Computed values

Bi3 O2 S3 (space group I4/mmm, #139) (-1.5% uniaxial strain along [100]) was studied in DFT-LDA (remark: doubtful: the gap is so narrow that the bands may be crossed or inverted), where its calculated band gap equals 0.14 eV.

Within HSE06 hybrid DFT, BaZn4La (space group F-43m) is found to have a calculated band gap of 0.00 eV.

Within WC, Ba2TaSnO6 (space group P4/mmm) is found to have a calculated band gap of 0.00 eV.

LuAlTa2O8 (space group P2/m) (on the lattice of ScAlTa2O8) was studied in RS-DDH, where its calculated band gap equals 4.47 eV.

Within HSE06 hybrid DFT, Al1 Nb1 (space group P2₁3, #198) (on the lattice of NbSn) is found to have a calculated band gap of 0.00 eV.

B6 Mo2 W1 (space group R3̄m, #166) was studied in vdW-DF3-opt1, where its calculated band gap equals 0.00 eV.

Within r2SCAN+D3(BJ)-ATM, RaInO6I (space group P312) is found to have a calculated band gap of 2.85 eV.

Al2 Nb1 Pt1 (space group P4/mmm, #123) (+0.75% uniaxial strain along [001]) was studied in SCAN (remark: doubtful: it relaxed to a cell whose proportions differ from the given one's by over 8%), where its calculated band gap equals 0.00 eV.